When Sn_Ge at the (111) intrinsic stacking fault in Ge (germanium) (space group #227) (charge 0) is calculated with PBEsol on rescaled r2SCAN geometries (VASP) (remark: not checked against measurements), the segregation energy (on the site nearest the fault plane, negative if bound) is -0.041 eV. We ran r2SCAN+rVV10 on (Sc, Nb)-codoped t-HfO2 (P42/nmc) with dopants on 12.5% and 12.5% of cation sites, respectively (stress-free, one quasi-random Hf24Sc4Nb4O64 cell) and found that its effective coordination number of Sc is 6.3, its mean bond length of Sc is 2.152 Å, its effective coordination number of Hf is 6.6, its mean bond length of Hf is 2.131 Å, its effective coordination number of Nb is 5.0 and its mean bond length of Nb is 1.962 Å. We ran transition-state theory on optB88-vdW//r2SCAN+rVV10 on trimethylaluminium adsorbed on a full inhibitor layer of (dimethylamino)trimethylsilane (bound by SiMe3(NMe2) + H* → SiC3H9* + C2H7N; 2.8 per nm²) on amorphous SiO2 with 4.1 OH per nm² (1.45 nm² cell, gas at 10 Pa) (remark: not checked against measurements; one patch of a glass that a learned potential made; the slab has a lower form; with estimated vibrations) and found that its log10 of the equilibrium fractional coverage by the intact molecule, ignoring reactions (250 °C) is -6.0. We ran optB88-vdW//r2SCAN+rVV10 on the reaction [C5H7O2]* + Mo(MeCp)(CO)2(NO) → [C5H7O2]Mo(MeCp)(CO)(NO)* + CO (Mo(MeCp)(CO)2(NO) = dicarbonyl(methylcyclopentadienyl)(nitrosyl)molybdenum) at a full inhibitor layer of acetylacetone (enol) (bound by Hacac → C5H7O2* + ½ H2; 2.7 per nm²) on clean W(110) (1.48 nm² cell) (remark: not checked against measurements; the separated products may be too high) and found that its reaction energy (from the separated reactants to the separated products) is 1.78 eV. When a C atom (in C2H6Si; bonded to 3 H and Si; one of 2 alike) of the adsorbed product of the step SiMe3* → SiMe2* + Me* (earlier: SiMe3(NMe2) dissociates at its bond to NMe2) on bare Co(0001) (coverage 1.19 per nm²) is calculated with r2SCAN ΔSCF on r2SCAN+rVV10 geometries (remark: not checked against measurements; the product may have lower forms), the core-level C 1s binding-energy shift (relative to C bonded to 3 H and Si in gaseous SiMe3(NMe2), after adding the adsorbate-free surface's work function) is -0.87 eV, the initial-state part of the C 1s shift (relative to C bonded to 3 H and Si in gaseous SiMe3(NMe2), after adding the adsorbate-free surface's work function) is 1.45 eV and the final-state (screening) part of the C 1s shift (relative to C bonded to 3 H and Si in gaseous SiMe3(NMe2), after adding the adsorbate-free surface's work function) is -2.32 eV. We ran harmonic transition-state theory on r2SCAN+rVV10//rev-vdW-DF2 on the reaction Pt(cyclo[CH2CH2CHCHCH2CHCHCH])(CH3)2* → Pt(CH3)2* + cyclo[CH2CH2CHCHCH2CHCHCH]* on Si-terminated PtSi(011) (axes b < a < c) (remark: the same calculation in rev-vdW-DF2 missed its lab check on barriers; a pose with a barely broken bond is lower; the surface itself rearranges; the saddle is mainly another motion than the bond's breaking) and found that its log10 of the backward rate constant in s⁻¹ (300 °C, per site at unit coverages) is -6.8. When the gas-phase dissociation Si(O)MeF → SiMeF + O is calculated with B2GP-PLYP-D3(BJ)//ωB97X-D3(BJ) (remark: not checked against measurements), the bond dissociation energy at 0 K is 6.23 eV. We ran transition-state theory on optB88-vdW//r2SCAN+rVV10 on the reaction N-H* + HfI4 → N-HfI3* + HI at a full inhibitor layer of acetic acid (bound by AcOH + NH2* → C2H3O2* + NH3; 4.3 per nm²), less one molecule per cell, on a-Si3N4 with an areal density of 4.3 per nm² for NH2 and 4.3 per nm² for NH (1.16 nm² cell, gas at 10 Pa) (remark: not checked against measurements; its edge-sharing tetrahedra may be unusually reactive; one patch of a glass that a learned potential made; the slab has a lower form; with estimated vibrations) and found that its Arrhenius activation energy of the reaction from the adsorbed state (250 °C) is 1.61 eV, its log10 of the rate constant of the reaction from the adsorbed state in s⁻¹ (250 °C) is -2.3 and its log10 of the reaction probability per collision (250 °C) is -3.7. We ran r2SCAN + T-matrix and Boltzmann transport on the point defect As_{N} in wurtzite aluminum nitride (charge +1, 1 unpaired electron, no free-carrier scattering, averaged over directions) (remark: this method missed its lab check on dopants that give free carriers; the defect's scattering is probably a little low; leaves out scattering by the defect's spin or reorientation) and found that its lattice thermal conductivity at 300 K (1e17 defects/cm³) is 341 W/(m K), its lattice thermal conductivity at 300 K (1e18 defects/cm³) is 320 W/(m K), its lattice thermal conductivity at 300 K (1e19 defects/cm³) is 233 W/(m K) and its lattice thermal conductivity at 300 K (1e20 defects/cm³) is 100 W/(m K). When the gas-phase ion-pair formation e⁻ + SiCl2(py) → SiCl(py)⁺ + Cl⁻ + e⁻ (py: pyridine) is calculated with r2SCAN-D4//ωB97X-D3(BJ) (remark: not checked against measurements), the thermochemical threshold energy at 0 K is 6.51 eV. When CaHfO3 perovskite ((001) film at -2% biaxial strain, space group P21/m, pseudocubic axes a ≤ b) is calculated with r2SCAN+rVV10 (remark: this method missed its lab check; r2SCAN+rVV10 missed a lab check of how strain shifts anatase's soft mode), the soft-mode frequency along a is 204 cm-1, the soft-mode frequency along b is 134 cm-1, the soft-mode frequency along c is 115 cm-1, the soft-mode share of the ionic permittivity along a is 0.11, the soft-mode share of the ionic permittivity along b is 0.31 and the soft-mode share of the ionic permittivity along c is 0.14. When the F-N complex (off-center substitutional F at the Al site, interstitial N) in Al (aluminum) (space group #225) (108-site supercell) is calculated with DFT (r2SCAN) (remark: not checked against measurements; may include binding to the vacancy beside F; the interaction reaches far, so further shells and periodic images may matter), the binding energy (of the most stable configuration found, positive if they attract) is 0.383 eV. We ran DFT-PBEsol on the rutile modification of TiO2 ((100) film strained 50% of the way to the lattice of SnO2, space group Pnn2, the ideal rutile cell's axes, single domain at 0 K and fixed strain) (remark: the same calculation in r2SCAN+rVV10 missed its lab check; the cell is polar, so this may be a frozen ferroelectric's response; undoped rutile TiO2 comes out much too soft) and found that its permittivity between fields of ±1 MV/cm (normal to the film) is 81.8, its polarization induced by 1 MV/cm (normal to the film) is 7.15 μC/cm² and its energy density stored at 1 MV/cm (normal to the film) is 3.55 J/cm³. We ran r2SCAN+rVV10 on rev-vdW-DF2 geometries on an ordered monolayer of the thiol C11H22S (R-SH → RS* + H*, R = undec-10-enyl, H* on a surface anion) on bare monoclinic WO3(001) (1.84 molecules per nm², 1 per cell) (remark: this kind of calculation missed its lab check; such changes were mostly too negative; protons moved, so the layer isn't quite the equation's product) and found that its change in work function on coating (the step in the vacuum level, with no band bending) is -1.16 eV. We ran DFT (LDA) on AlN (wurtzite), Ca content 16.7% and Zr content 16.7% of cation sites ((0001) film at -2% biaxial strain, one quasi-random Al32Ca8Zr8N48 cell) (remark: the same calculation in r2SCAN+rVV10 missed its lab check) and found that its electromechanical coupling kt² is 7.9 %. When gaseous MoCl4(NMe3) (name: tetrachloro(trimethylamine)molybdenum) is calculated with ωB97M-V//ωB97X-D3(BJ) (remark: not checked against measurements), the adiabatic ionization energy is 8.34 eV.